{"formula": "hexagonal GaN (gallium nitride)", "sg": "#186", "case": "brittle cleavage on a (10-10) plane containing an interstitial hydrogen layer, wurtzite structure, 3.02 H per nm² or 1 per 2 primitive cells of the plane, neutral cell, cut between atomic planes 1.84 Å apart, with Ga and N outermost on both sides", "xc": "r2SCAN meta-GGA", "remark": "on a k-mesh that may miss the band edges", "computed bandgap after rigid cleavage with the two halves far apart [eV]": 0.00}
{"formula": "SiC", "sg": "P63mc", "case": "6H polytype, in shear on (0001) along [1-100], other stresses relaxed", "xc": "r2SCAN meta-GGA", "remark": "on a k-mesh that may miss the band edges", "computed band gap at 0% shear strain [eV]": 2.40, "computed band gap at 1.4% shear strain [eV]": 2.34, "computed band gap at 3.5% shear strain [eV]": 2.19, "computed band gap at 7% shear strain [eV]": 1.87, "computed band gap at 10.5% shear strain [eV]": 1.52, "computed band gap at 14% shear strain [eV]": 1.15}
{"formula": "tetragonal TiO2 (titanium dioxide)", "sg": "#141", "case": "anatase structure, in shear on (010) along [100], other stresses relaxed", "xc": "HSE06 on r²SCAN geometries", "remark": "past the first instability in r2SCAN; on a coarse k-mesh that may miss the band edges", "bandgap at the r2SCAN peak stress [eV]": 3.04}
{"formula": "HfS2", "sg": "P-3m1", "case": "1T polytype, in shear on (0001) along [1-100], other stresses relaxed", "xc": "r²SCAN+rVV10", "remark": "the indices depend on the axes' setting, which may be turned 180° about c from the usual one; on a k-mesh that may miss the band edges", "computed band gap at 0% shear strain [eV]": 1.32, "computed band gap at 1.4% shear strain [eV]": 1.32, "computed band gap at 3.5% shear strain [eV]": 1.31, "computed band gap at 5.2% shear strain [eV]": 1.30, "computed band gap at 6.1% shear strain [eV]": 1.30, "computed band gap at 7% shear strain [eV]": 1.29}